Computed values

Formula  Symmetry  Method  Onset of strong absorption (10 per μm) [eV]  Reflectance at 589 nm [%]  Refractive index at 589 nm  Extinction coefficient at 589 nm  Refractive index at 193 nm  Extinction coefficient at 193 nm
SnRb<sub>2</sub>H<sub>5</sub>F  I4mm, No. 107  mBJ  6.879  4.076  1.506  0.000  1.819  0.035